Ga3PAsSb in P3m1, (11-20) surface, 8.2 Å film / HSE06 / ionisation energy 5.29 eV